DFT results

Task: estimate the rev-vdW-DF2 result for trigonal AlBNSb in P3m1 (at 6 GPa).
Answer: density of states within about 0.4 eV of the Fermi level 0.155 states/eV per atom

Q: What does DFT-PBEsol give for monoclinic CoNiC2 in Pm?
A: The mean distance from the C site to its first shell of neighbours is 1.979 Å.